First-principles data

Q: What does r2SCAN give for Y3MgOs2Ir2 (space group P4/mmm)?
A: The volume is 19.0 Å³ per atom.

Task: estimate the r2SCAN+rVV10 with HSE06 band edges result for P63/mmc BN(0001) on P-3m1 CaZn2As2(0001).
Answer: valence offset (film less substrate) -2.41 eV and conduction offset (film less substrate) 1.89 eV

Task: estimate the r2SCAN+rVV10 result for the hexagonal C(0001)/trigonal SnS2(0001) interface (remark: this method failed a lab check: work of separation).
Answer: work of separation 0.328 J/m²

Task: estimate the r2SCAN+rVV10 result for the orthorhombic YAlO3(001)/orthorhombic GdGaO3(001) interface, lattice match 3.
Answer: work of separation 3.90 J/m², shortest distance across 1.90 Å and interface dipole -0.179 eV

Task: estimate the r2SCAN+rVV10 with HSE06 band edges result for cubic CuI(110) on top of rhombohedral RbYS2(10-14).
Answer: valence offset (film less substrate) 1.37 eV and conduction offset (film less substrate) 0.705 eV

Q: What does r2SCAN+rVV10 with HSE06 band edges give for an orthorhombic ZrSi(001) contact to hexagonal AlN(11-20), lattice match 2 (remark: this method failed a lab check: a barrier's change between two metals on one substrate)?
A: The electron barrier is 2.41 eV and the hole barrier is 3.24 eV.

Q: What does r2SCAN+rVV10 give for the cubic Ar(110)/monoclinic ScTaO4(110) interface?
A: The work of separation is 0.162 J/m², the shortest distance across is 3.48 Å and the interface dipole is -0.145 eV.

Task: estimate the r2SCAN+rVV10 result for the hexagonal Y5Si3(0001)/cubic V(111) interface.
Answer: work of separation 3.19 J/m², shortest distance across 2.48 Å and contact potential -0.226 eV